| Compound | Space group | System | Functional | Remark | Result |
|---|---|---|---|---|---|
| TiZrO4 | C2/m | - | mBJ | - | orientationally averaged effective hole mass (harmonic average) 3.797 m_e; median photon energy hν for optical transitions 7.432 eV |
| TiSc2Mg2 | I4/mmm, No. 139 | +2.25% shear, axes [001] and [110] | DFT (r2SCAN) | - | N(E) within ~0.2 eV of EF 0.713 states/eV per atom; E_strain 2.306 meV atom⁻¹; tangential stress 1.477 GPa |
| BiLuC3N6 | R3, No. 146 | - | MACE-MPA-0 (machine-learned potential) | - | C44 24.03 GPa; Poisson's ratio (Voigt–Reuss–Hill average) 0.385; aggregate compressional wave velocity VP 4.731 km/s; transverse sound velocity vt of the polycrystalline aggregate 2.049 km/s; Debye temperature derived from elastic moduli 272.8 K |
| Zn4MgSe4Te | Imm2, No. 44 | -1.2% equibiaxial strain in (001) | DFT (r2SCAN) | - | longest Zn–neighbour distance in the first coordination sphere 2.599 Å; (001) out-of-plane strain 1.405 % |
| YPt7 | Fm-3m | - | MVS | doubtful | N(E) within ~0.2 eV of EF 0.905 states/eV per atom |
| SnAg4 | C2/m, No. 12 | +1.2% equibiaxial strain in (100) | optB88-vdW | doubtful | N(E) within ~0.2 eV of EF 0.263 states/eV per atom |
| Ir6TiHf2Sc3 | Cmmm, No. 65 | - | DFT (r2SCAN) | - | calculated density 14.06 g/cm³; ⟨dNN⟩ 2.757 Å; a 4.370 Å; lattice parameter b 13.11 Å; c-axis length 6.979 Å; average distance from the Ti site to its 14 nearest neighbors 2.944 Å |
| C4H6N4O3Se2 | P-1 | at 3 GPa | HSE06+D3 | - | average volume per atom 10.0 A^3/atom |